Computed values

orthorhombic silver nickel platinum oxide (AgNiPtO4) (Imma), neutral O vacancy defect (Vac(O)) (next to 1 Ag, 1 Ni and 2 Pt), 28-atom cell by BEEF-vdW => average DOS within approximately ±0.4 eV of the Fermi level 0.270 states/eV per atom, spin polarisation of the electronic states near the Fermi level 47.93 %, net μ_spin per cell 4.005 μB, maximum atom-resolved spin moment 0.877 μB
triclinic Bi3Sb3S2Te7 (P1), sheet, 1 layer by HSE06+D3 => calculated lowest direct band-gap energy E_dir 1.526 eV
orthorhombic ScCuGa2 intermetallic (Cmcm), (010)-oriented surface, 9.6 Å film by r²SCAN => average DOS within approximately ±0.2 eV of the Fermi level 0.473 states/eV per atom
tetragonal AuAg4 intermetallic (I4/m) by r²SCAN => unit-cell parameter a 6.481 Å, lattice constant c 4.133 Å, ρ 12.02 g/cm^3, mean nearest-neighbour distance 2.895 Å, minimum nearest-neighbour distance 2.895 Å